At the r²SCAN level, the (110) surface of alpha-Sr$_2$VO$_4$ (No. 139) (terminated by a half-occupied layer of O, with Sr$_2$VO$_2$ beneath) shows an azimuthally averaged tensile surface stress of 0.6 N/m.

At the r²SCAN level, the (0001) surface of trigonal Co$_2$AlSi$_2$ (No. 164) (Si-terminated, with Co beneath) shows an azimuthally averaged tensile surface stress of 2.2 N/m.

At the r²SCAN level, the (0001) surface of Ba3YIr2O9 (P63/mmc) (ending in half a plane of Y over BaO3) shows an azimuthally averaged tensile surface stress of 0.0 N/m.

According to r²SCAN, the (0001) surface of rhombohedral GeVO$_2$ (No. 166) (terminated by a half-occupied layer of Ge, with O beneath) has an azimuthally averaged tensile surface stress of -0.7 N/m.

At the r²SCAN level, the (001) surface of tetragonal Cu$_3$VO$_4$ (copper(I) vanadate) (No. 121) (terminated by a half-occupied layer of Cu, with 2 O beneath) shows an azimuthally averaged tensile surface stress of -1.1 N/m.

According to r²SCAN, the (100) surface of Ti2CrRh (P4/mmm) (ending in half a plane of Ti over CrRh) has an azimuthally averaged tensile surface stress of 2.6 N/m.

According to r²SCAN, the (01$\bar{1}$2) surface of rhombohedral Sr$_3$MoO$_6$ (No. 148) (Sr-terminated, with 2 O and Sr beneath) has an azimuthally averaged tensile surface stress of -0.4 N/m.

According to r²SCAN, the (110) surface of Heusler Pd$_2$TiSn (No. 225) (Pd$_2$TiSn-terminated, with Pd$_2$TiSn beneath) has an azimuthally averaged tensile surface stress of 2.7 N/m.

According to r²SCAN, the (20$\bar{1}$) surface of monoclinic FeHC$_5$O$_4$ (No. 12) (O-terminated, with O and Fe$_2$H$_2$C$_{10}$O$_4$ beneath) has an azimuthally averaged tensile surface stress of 0.7 N/m.

At the r²SCAN level, the (103) surface of tetragonal CaAu$_2$Ge$_2$ (No. 139) (Au-terminated, with Ge beneath) shows an azimuthally averaged tensile surface stress of 1.1 N/m.

According to r²SCAN, the (011) surface of RhGe (Pnma) (ending in Ge over Rh) has an azimuthally averaged tensile surface stress of -0.2 N/m.

At the r²SCAN level, the (110) surface of Eu3Al2P4 (C2/c) (ending in AlP over Eu) shows an azimuthally averaged tensile surface stress of 0.8 N/m.

According to r²SCAN, the (10-10) surface of TiGe2 (P6222) (ending in half a plane of Ti over 2 Ge) has an azimuthally averaged tensile surface stress of 0.6 N/m.

According to r²SCAN, the (011) surface of orthorhombic AgBiZrS$_4$ (No. 74) (terminated by a half-occupied layer of Bi, with Ag beneath) has an azimuthally averaged tensile surface stress of -0.2 N/m.

At the r²SCAN level, the (011) surface of orthorhombic Ta$_{11}$Ru (No. 71) (terminated by a half-occupied layer of Ru, with Ta beneath) shows an azimuthally averaged tensile surface stress of 2.3 N/m.

At the r²SCAN+rVV10 level, the (110) surface of monoclinic Sn$_5$S$_6$ (No. 12) (S-terminated, with Sn and S beneath) shows an azimuthally averaged tensile surface stress of -0.3 N/m.

At the r²SCAN level, the (011) surface of ScFe2Si2 (Pbcm) (ending in Sc over Si) shows an azimuthally averaged tensile surface stress of 1.1 N/m.

According to r²SCAN, the (110) surface of orthorhombic Mg$_2$C$_3$ (magnesium sesquicarbide) (No. 58) (Mg-terminated, with C beneath) has an azimuthally averaged tensile surface stress of 0.2 N/m.

According to r²SCAN, the (210) surface of orthorhombic HfVP (No. 62) (P-terminated, with Hf beneath) has an azimuthally averaged tensile surface stress of 1.8 N/m.

At the r²SCAN+rVV10 level, the (100) surface of SmSbTe (P4/nmm) (ending in half a plane of SmSbTe over SmSbTe) shows an azimuthally averaged tensile surface stress of 0.9 N/m.

According to r²SCAN, the (10$\bar{1}$0) surface of AlB2-type vanadium diboride (No. 191) (terminated by a half-occupied layer of V, with B beneath) has an azimuthally averaged tensile surface stress of 2.6 N/m.

According to r²SCAN, the (103) surface of tetragonal EuRu$_2$Si$_2$ (No. 139) (Ru-terminated, with Si beneath) has an azimuthally averaged tensile surface stress of 1.0 N/m.

At the r²SCAN level, the (10$\bar{1}$1) surface of rhombohedral Y$_2$Rh$_3$Pt (No. 166) (terminated by a half-occupied layer of Rh, with Y beneath) shows an azimuthally averaged tensile surface stress of 2.4 N/m.

According to r²SCAN, the (010) surface of Pd3Ge (Cmcm) (ending in Pd over 2 Pd) has an azimuthally averaged tensile surface stress of 1.1 N/m.

At the r²SCAN level, the (110) surface of orthorhombic Ga$_4$Al$_5$ (No. 65) (GaAl$_2$-terminated, with Ga beneath) shows an azimuthally averaged tensile surface stress of 1.4 N/m.

According to r²SCAN, the (10$\bar{1}$1) surface of alpha-rhombohedral boron (B-terminated, with B and 2 B beneath) has an azimuthally averaged tensile surface stress of -0.8 N/m.

At the r²SCAN+rVV10 level, the (100) surface of Sb4(P2Se6)3 (P21/c) (ending in 2 Se over Se) shows an azimuthally averaged tensile surface stress of 0.2 N/m.

According to r²SCAN+rVV10, the (110) surface of orthorhombic InSe (indium monoselenide) (No. 58) (Se-terminated, with Se and In beneath) has an azimuthally averaged tensile surface stress of 0.1 N/m.

According to r²SCAN+U, the (010) surface of β-BiFeO3 (Pnma) (ending in half a plane of BiO over O) has an azimuthally averaged tensile surface stress of -0.8 N/m.

According to r²SCAN+rVV10, the (010) surface of Sr2ZnBi2 (Ibam) (ending in Sr over Bi) has an azimuthally averaged tensile surface stress of 0.5 N/m.

At the r²SCAN level, the (100) surface of tetragonal HfGeS (No. 129) (HfGeS-terminated, with HfGeS beneath) shows an azimuthally averaged tensile surface stress of 1.1 N/m.

According to r²SCAN, the (100) surface of A15 niobium-germanium (terminated by a half-occupied layer of Nb, with Nb$_2$Ge beneath) has an azimuthally averaged tensile surface stress of 2.6 N/m.